DFT results

## Al3In2Sc3N8 (Cm, No. 8), Cm ordering, 67% unlike pairs
GGA-PBE results
remark: doubtful: it includes the strain energy of another functional's geometry
energy relative to the C2/m ordering with 33% unlike pairs: 39.69 meV per atom

## HfZrS4 (C2/m), C2/m order with 67% unlike pairs
rev-vdW-DF2 results
remark: doubtful: it relaxed to a cell whose proportions differ from the given one's by over 8%
energy relative to the C2/m ordering with 33% unlike pairs: 0.324 meV per atom